Calculations on Ru interstitial in a-Zn₂SiO₄ (total cell charge +1, mean over cells of the lowest-energy site) with DFT (r2SCAN) (remark: this method missed its lab check; a learned potential made the glass) yield a distance from Ru to its nearest atom of 2.04 Å. With DFT (r2SCAN), we obtain for Ru interstitial in a-Nb₂O₅ (total cell charge +2, mean over cells of the lowest-energy site) (remark: this method missed its lab check; a learned potential made the glass; an electronic state is unsure) a distance from Ru to its nearest atom of 2.01 Å. With DFT (r2SCAN), we obtain for an extra Ru atom in OSG (SiCOH) in which one quarter of the bridges are CH₂ (total cell charge 0, mean over cells of the lowest-energy site) (remark: this method missed its lab check; the glass is a bond-switching model) a distance from Ru to its nearest atom of 1.82 Å. Calculations on Ru on Rh's site at the 1/2⟨110⟩ edge dislocation in Rh (Fm-3m) (Burgers vector 1/2⟨110⟩, line along ⟨112⟩, glide plane (111), one defect per 9.3 Å of line) with DFT (PBEsol) yield a distance from Ru to its nearest atom (in the bulk) of 2.66 Å and a Löwdin charge of Ru (in the bulk) of 0.18 e. Calculations on an extra Ru atom in amorphous SiBCN with 8% H (charge +1, mean over cells' lowest sites) with DFT (r2SCAN) (remark: this method missed its lab check; the glass is a bond-switching model; the guest binds to a flaw of the glass in some cells; charge or spin leaves the guest in some cells) yield a distance from Ru to its nearest atom of 2.04 Å. Calculations on Ru interstitial in a-Ta₂O₅ (total cell charge +2, mean over cells of the lowest-energy site) with DFT (r2SCAN) (remark: this method missed its lab check; a learned potential made the glass) yield a distance from Ru to its nearest atom of 2.03 Å. Calculations on an extra Ru atom in amorphous HfAl2O5 (charge +3, mean over cells' lowest sites) with DFT (r2SCAN) (remark: this method missed its lab check; a learned potential made the glass) yield a distance from Ru to its nearest atom of 1.89 Å. Calculations on Ru interstitial in a-Ga₂O₃ (total cell charge +2, mean over cells of the lowest-energy site) with DFT (r2SCAN) (remark: this method missed its lab check; a learned potential made the glass; charge or spin leaves the guest in some cells; an electronic state is unsure) yield a distance from Ru to its nearest atom of 1.98 Å.